DFT results

Mn3Pd3Si2As (space group P-62m)
functional: r2SCAN
degree of spin polarization of the current: 76 %
lowest Drude plasma frequency in any crystal direction: 3.25 eV
highest Drude plasma frequency along any direction: 3.26 eV
resistivity–MFP product: 25.3 10⁻¹⁶ Ω m²
product of bulk resistivity and mean free path along the most favourable axis: 25.1 10⁻¹⁶ Ω m²
resistivity × electron MFP, worst axis: 25.5 10⁻¹⁶ Ω m²

RbMnSe2 (space group No. 119)
functional: r2SCAN
degree of spin polarization of the current: 100 %
lowest Drude plasma frequency in any crystal direction: 1.30 eV
highest Drude plasma frequency along any direction: 2.63 eV
resistivity–MFP product: 35.6 10⁻¹⁶ Ω m²
product of bulk resistivity and mean free path along the most favourable axis: 26.7 10⁻¹⁶ Ω m²
resistivity × electron MFP, worst axis: 105.5 10⁻¹⁶ Ω m²

L12 TaCo3
functional: r2SCAN
degree of spin polarization of the current: -38 %
lowest Drude plasma frequency in any crystal direction: 4.10 eV
highest Drude plasma frequency along any direction: 4.10 eV
resistivity–MFP product: 11.4 10⁻¹⁶ Ω m²
product of bulk resistivity and mean free path along the most favourable axis: 11.4 10⁻¹⁶ Ω m²
resistivity × electron MFP, worst axis: 11.4 10⁻¹⁶ Ω m²

Mn3Pd3Ge2As (space group No. 189)
functional: r2SCAN
degree of spin polarization of the current: 66 %
lowest Drude plasma frequency in any crystal direction: 3.51 eV
highest Drude plasma frequency along any direction: 4.08 eV
resistivity–MFP product: 18.8 10⁻¹⁶ Ω m²
product of bulk resistivity and mean free path along the most favourable axis: 15.7 10⁻¹⁶ Ω m²
resistivity × electron MFP, worst axis: 20.9 10⁻¹⁶ Ω m²

Nb3Fe3C (space group No. 227)
functional: r2SCAN
degree of spin polarization of the current: 59 %
lowest Drude plasma frequency in any crystal direction: 1.75 eV
highest Drude plasma frequency along any direction: 1.75 eV
resistivity–MFP product: 31.6 10⁻¹⁶ Ω m²
product of bulk resistivity and mean free path along the most favourable axis: 31.6 10⁻¹⁶ Ω m²
resistivity × electron MFP, worst axis: 31.6 10⁻¹⁶ Ω m²

Fe3Rh2Ge (space group P-3m1)
functional: r2SCAN+rVV10
degree of spin polarization of the current: 87 %
v_F (rms): 5.38 10⁵ m/s
lowest Drude plasma frequency in any crystal direction: 3.31 eV
resistivity–MFP product: 15.9 10⁻¹⁶ Ω m²
product of bulk resistivity and mean free path along the most favourable axis: 13.1 10⁻¹⁶ Ω m²
resistivity × electron MFP, worst axis: 27.2 10⁻¹⁶ Ω m²

antiperovskite CoNi3N
functional: r2SCAN
degree of spin polarization of the current: -14 %
lowest Drude plasma frequency in any crystal direction: 4.06 eV
highest Drude plasma frequency along any direction: 4.06 eV
resistivity–MFP product: 8.7 10⁻¹⁶ Ω m²
product of bulk resistivity and mean free path along the most favourable axis: 8.7 10⁻¹⁶ Ω m²
resistivity × electron MFP, worst axis: 8.7 10⁻¹⁶ Ω m²

D019 Fe3Sn
functional: r2SCAN
degree of spin polarization of the current: 73 %
lowest Drude plasma frequency in any crystal direction: 4.96 eV
highest Drude plasma frequency along any direction: 5.46 eV
resistivity–MFP product: 11.9 10⁻¹⁶ Ω m²
product of bulk resistivity and mean free path along the most favourable axis: 9.9 10⁻¹⁶ Ω m²
resistivity × electron MFP, worst axis: 13.3 10⁻¹⁶ Ω m²

LiMnSe2 (space group P-6m2)
functional: r2SCAN
degree of spin polarization of the current: 77 %
lowest Drude plasma frequency in any crystal direction: 2.03 eV
highest Drude plasma frequency along any direction: 4.80 eV
resistivity–MFP product: 26.0 10⁻¹⁶ Ω m²
product of bulk resistivity and mean free path along the most favourable axis: 14.1 10⁻¹⁶ Ω m²
resistivity × electron MFP, worst axis: 45.4 10⁻¹⁶ Ω m²

FGaT (space group No. 194)
functional: r2SCAN+rVV10
degree of spin polarization of the current: 67 %
v_F (rms): 3.55 10⁵ m/s
lowest Drude plasma frequency in any crystal direction: 1.80 eV
resistivity–MFP product: 21.1 10⁻¹⁶ Ω m²
product of bulk resistivity and mean free path along the most favourable axis: 15.8 10⁻¹⁶ Ω m²
resistivity × electron MFP, worst axis: 62.7 10⁻¹⁶ Ω m²

CaMn2Pt3 (space group No. 191)
functional: r2SCAN
degree of spin polarization of the current: 0.0 %
lowest Drude plasma frequency in any crystal direction: 3.77 eV
highest Drude plasma frequency along any direction: 4.41 eV
resistivity–MFP product: 13.6 10⁻¹⁶ Ω m²
product of bulk resistivity and mean free path along the most favourable axis: 12.3 10⁻¹⁶ Ω m²
resistivity × electron MFP, worst axis: 17.3 10⁻¹⁶ Ω m²

ScZr3Fe8 (space group No. 160)
functional: r2SCAN
degree of spin polarization of the current: 17 %
lowest Drude plasma frequency in any crystal direction: 3.20 eV
highest Drude plasma frequency along any direction: 3.41 eV
resistivity–MFP product: 16.1 10⁻¹⁶ Ω m²
product of bulk resistivity and mean free path along the most favourable axis: 15.5 10⁻¹⁶ Ω m²
resistivity × electron MFP, worst axis: 17.4 10⁻¹⁶ Ω m²